First-principles data

compound  symmetry  method  result  experiment
potassium copper telluride (KCuTe2)  P4/nmm, no. 129  DFT-r2SCAN  density 5.02 g/cm³; energy above competing phases 16 meV/atom; cohesive energy 2.89 eV/atom; states at Fermi level 0.40 per eV per atom  -
corundum-type Nb2Mg4O9  -  r²SCAN+rVV10  density 4.44 g/cm³; energy above competing phases -13 meV/atom; cohesive energy 6.14 eV/atom  -
Ba2Mg6Si3  P-62m  DFT-r2SCAN  density 2.94 g/cm³; energy above competing phases 49 meV/atom; cohesive energy 2.85 eV/atom; states at Fermi level 0.39 per eV per atom  -
calcium gadolinium palladium arsenide (CaGdPd2As2)  P6_3/mmc, no. 194  DFT-r2SCAN  density 7.40 g/cm³; energy above competing phases -10 meV/atom; cohesive energy 4.52 eV/atom; states at Fermi level 0.32 per eV per atom  -
ferberite (FeWO4)  P2/c  r²SCAN+U+rVV10  density 7.54 g/cm³; energy above competing phases -84 meV/atom  density = 7.5 g/cm³
intermetallic Ba3Rh3Tl  Cmcm, no. 63  DFT-r2SCAN  density 7.94 g/cm³; energy above competing phases 15 meV/atom; cohesive energy 3.79 eV/atom; states at Fermi level 0.57 per eV per atom  -
Cs2TeO4  Pnma  r²SCAN+rVV10  density 4.73 g/cm³; energy above competing phases -93 meV/atom; cohesive energy 3.79 eV/atom  -
InGeS3  P-31m, no. 162  r²SCAN+rVV10  density 4.19 g/cm³; energy above competing phases 6 meV/atom; cohesive energy 3.76 eV/atom  -
neodymium telluride (Nd3Te4)  I4/mmm, no. 139  DFT-r2SCAN  density 6.19 g/cm³; energy above competing phases 39 meV/atom; states at Fermi level 0.30 per eV per atom  Nd3Te4 (cubic, I-43d): density = 7.41 g/cm³ (theoretical density)
cadmium zinc telluride (CdZn4Te5)  P3m1, no. 156  DFT-r2SCAN  density 5.63 g/cm³; energy above competing phases 19 meV/atom; cohesive energy 2.38 eV/atom  -
9R-BaGeO3  R-3m, no. 166  DFT-r2SCAN  density 6.56 g/cm³; energy above competing phases 92 meV/atom; cohesive energy 5.30 eV/atom  BaGeO3 (hexagonal): density = 4.73 g/cm³
TiZnCsOF5  Imma, no. 74  r²SCAN+rVV10  density 4.34 g/cm³; energy above competing phases 25 meV/atom; cohesive energy 4.84 eV/atom  -
intermetallic Y2Cu2Hg  Cmmm, no. 65  DFT-r2SCAN  density 8.04 g/cm³; energy above competing phases -7 meV/atom; cohesive energy 3.69 eV/atom; states at Fermi level 0.59 per eV per atom  -
perovskite SnSrO3  Pnma, no. 62  DFT-r2SCAN  density 6.37 g/cm³; energy above competing phases -39 meV/atom; cohesive energy 5.20 eV/atom  density = 6.56 g/cm³ (orthorhombic, powder, X-ray density)
niobium telluride (Nb3Te4)  P6_3/m, no. 176  DFT (LDA)  density 7.56 g/cm³; energy above competing phases -27 meV/atom; states at Fermi level 0.52 per eV per atom  -
potassium cadmium gold selenide (KCdAuSe2)  Cmme, no. 67  r²SCAN+rVV10  density 6.14 g/cm³; energy above competing phases 21 meV/atom; cohesive energy 3.06 eV/atom  -
magnesium vanadium oxide (Mg6VO8)  I4/mmm, no. 139  r²SCAN+U  density 3.64 g/cm³; energy above competing phases 25 meV/atom  -
Sc2Ir6B  Fm-3m  DFT-r2SCAN  density 16.20 g/cm³; energy above competing phases -116 meV/atom; cohesive energy 7.16 eV/atom; states at Fermi level 0.39 per eV per atom  -
silver indium selenide (AgIn2Se4)  I-4, no. 82  r²SCAN+rVV10  density 5.68 g/cm³; energy above competing phases 93 meV/atom; cohesive energy 3.19 eV/atom; states at Fermi level 0.78 per eV per atom  -
As4Te3  R-3m, no. 166  r²SCAN+rVV10  density 6.22 g/cm³; energy above competing phases 42 meV/atom; cohesive energy 2.78 eV/atom; states at Fermi level 0.05 per eV per atom  -
CsK2Sc(PO4)2  P-3m1  DFT-r2SCAN  density 3.59 g/cm³; energy above competing phases -12 meV/atom; cohesive energy 5.34 eV/atom  -
intermetallic Sc2CoIn  Fm-3m, no. 225  DFT-r2SCAN  density 5.63 g/cm³; energy above competing phases 85 meV/atom; cohesive energy 4.18 eV/atom; states at Fermi level 0.36 per eV per atom  -
magnesium zinc selenide (Mg3ZnSe4)  I-42m, no. 121  DFT-r2SCAN  density 3.73 g/cm³; energy above competing phases 13 meV/atom; cohesive energy 3.40 eV/atom  -
TmY15O24  C2  DFT-r2SCAN  density 5.27 g/cm³; energy above competing phases 1 meV/atom  -
Sc3SbTe2  Immm  r²SCAN+rVV10  density 5.62 g/cm³; energy above competing phases 44 meV/atom; cohesive energy 4.68 eV/atom; states at Fermi level 0.62 per eV per atom  -
iron titanium oxide (Fe13Ti7O30)  P1, no. 1  r²SCAN+U  density 4.88 g/cm³; energy above competing phases 10 meV/atom  -
manganese vanadium oxide (MnVO4)  C2/c, no. 15  r²SCAN+U  density 3.86 g/cm³; energy above competing phases 0 meV/atom  -
intermetallic Ag5Au3  Cmmm, no. 65  DFT-r2SCAN  density 13.51 g/cm³; energy above competing phases 3 meV/atom; cohesive energy 3.14 eV/atom; states at Fermi level 0.24 per eV per atom  -
InHf2C MAX phase  -  DFT-r2SCAN  density 11.44 g/cm³; energy above competing phases -37 meV/atom; cohesive energy 6.55 eV/atom; states at Fermi level 0.23 per eV per atom  density = 11.57 g/cm³ (theoretical density from lattice parameters)
PtCu2Y2Sr2BaO10  Cm, no. 8  r²SCAN+U  density 6.51 g/cm³; energy above competing phases 14 meV/atom  -
intermetallic Sr3Au8Sn3  Pnnm, no. 58  DFT-r2SCAN  density 11.16 g/cm³; energy above competing phases -5 meV/atom; cohesive energy 3.64 eV/atom; states at Fermi level 0.30 per eV per atom  -
Sr2HgN  Cmcm  DFT-r2SCAN  density 6.41 g/cm³; energy above competing phases -20 meV/atom; cohesive energy 2.86 eV/atom; states at Fermi level 0.40 per eV per atom  -